Calculated properties

Crystal, Symmetry, Functional, Remark, Result, lab value
Mn4OF6, No. 137, r²SCAN+U, -, largest atomic moment 4.18 μB; magnetisation 0.00 T; lead of parallel spins over the best other order -25 meV per magnetic atom, -
Ca2VO4, I4/mmm, r²SCAN+U, the magnetic order is undecided, largest atomic moment 0.75 μB; magnetisation 0.00 T, -
Y3Te2, P-3m1, r²SCAN+rVV10, the magnetic order is undecided, largest atomic moment 0.14 μB; magnetisation 0.04 T; size of the spin polarisation at Fermi level 42 %; lead of parallel spins over the best other order 3 meV per magnetic atom, -
Sn3MnAg8Te4S8, No. 42, r²SCAN+rVV10, the magnetic order is undecided, largest atomic moment 3.41 μB; magnetisation 0.06 T; size of the spin polarisation at Fermi level 91 %; lead of parallel spins over the best other order -1 meV per magnetic atom, -
NbFeO4, No. 12, r2SCAN, -, largest atomic moment 3.81 μB; magnetisation 0.00 T; lead of parallel spins over the best other order -127 meV per magnetic atom, -
rock-salt MnO, -, r²SCAN+U, -, largest atomic moment 4.25 μB; magnetisation 0.00 T; lead of parallel spins over the best other order -71 meV per magnetic atom, "ordered moment 5 μB (for Mn, neutron diffraction)"
Ag8MnGa7O16, C2/m, r2SCAN, the magnetic order is undecided, largest atomic moment 3.32 μB; magnetisation 0.12 T; size of the spin polarisation at Fermi level 62 %; lead of parallel spins over the best other order 0.0 meV per magnetic atom, -
AuIr17La27, No. 1, r2SCAN, the magnetic order is undecided, largest atomic moment 0.03 μB; magnetisation 0.02 T; size of the spin polarisation at Fermi level 10 %, -
GaIr3U2, No. 194, r2SCAN, -, largest atomic moment 1.67 μB; magnetisation 0.43 T; size of the spin polarisation at Fermi level 25 %; lead of parallel spins over the best other order 11 meV per magnetic atom, -
Mg2Mn3O8, P63mc, r²SCAN+U, -, largest atomic moment 2.61 μB; magnetisation 0.79 T; lead of parallel spins over the best other order 1 meV per magnetic atom, -
Ce2Cu2Zn, C2/m, r2SCAN, the magnetic order is undecided, largest atomic moment 0.98 μB; magnetisation 0.25 T; size of the spin polarisation at Fermi level 42 %; lead of parallel spins over the best other order 4 meV per magnetic atom, -
Ba16Mn7CrO32, C2/m, r²SCAN+U, -, largest atomic moment 3.15 μB; magnetisation 0.00 T; lead of parallel spins over the best other order -10 meV per magnetic atom, -
Mo2Ca3O7, No. 36, r²SCANh, -, largest atomic moment 0.97 μB; magnetisation 0.00 T; lead of parallel spins over the best other order -108 meV per magnetic atom, -
RhAl7La24O48, No. 8, HSE06, the magnetic order is undecided, largest atomic moment 1.00 μB; magnetisation 0.02 T, -
TaNi3Ir4, I4/mmm, r2SCAN, -, largest atomic moment 0.60 μB; magnetisation 0.14 T; size of the spin polarisation at Fermi level 20 %, -
Ti3Cu4Ga4, Immm, r2SCAN, -, largest atomic moment 0.51 μB; magnetisation 0.00 T; size of the spin polarisation at Fermi level 0.00 %; lead of parallel spins over the best other order -10 meV per magnetic atom, -
ScZr2Sb, I-4, r2SCAN, the magnetic order is undecided, largest atomic moment 0.21 μB; magnetisation 0.07 T; size of the spin polarisation at Fermi level 28 %; lead of parallel spins over the best other order 1 meV per magnetic atom, -
Pa3RhSr8F44, No. 1, r2SCAN, the magnetic order is undecided, largest atomic moment 0.90 μB; magnetisation 0.03 T; lead of parallel spins over the best other order 0.0 meV per magnetic atom, -
MnSb7As24Te48, No. 8, r²SCAN+rVV10, the magnetic order is undecided, largest atomic moment 4.24 μB; magnetisation 0.02 T; size of the spin polarisation at Fermi level 58 %; lead of parallel spins over the best other order 4 meV per magnetic atom, -
CuCo3Sc4, No. 123, r2SCAN, -, largest atomic moment 1.26 μB; magnetisation 0.12 T; size of the spin polarisation at Fermi level 18 %; lead of parallel spins over the best other order 6 meV per magnetic atom, -
Ga6Cu6Pu, No. 71, r2SCAN, -, largest atomic moment 4.89 μB; magnetisation 0.00 T; size of the spin polarisation at Fermi level 0.00 %; lead of parallel spins over the best other order -19 meV per magnetic atom, -
NiCa2LiN2, No. 47, r2SCAN, -, largest atomic moment 0.47 μB; magnetisation 0.00 T; lead of parallel spins over the best other order -31 meV per magnetic atom, -
MoTi15Pb16O48, No. 42, r2SCAN, -, largest atomic moment 0.82 μB; magnetisation 0.00 T; lead of parallel spins over the best other order -4 meV per magnetic atom, -
YMnSn2, C2/m, r2SCAN, -, largest atomic moment 3.86 μB; magnetisation 0.00 T; size of the spin polarisation at Fermi level 0.00 %; lead of parallel spins over the best other order -121 meV per magnetic atom, -